BaSrMnSbO6 (F-43m, cubic) by LAK → average DOS within approximately ±0.2 eV of the Fermi level 0.151 states/eV per atom, spin polarisation near the Fermi level 100 %, maximum spin magnetic moment on a single atom 3.754 Bohr magnetons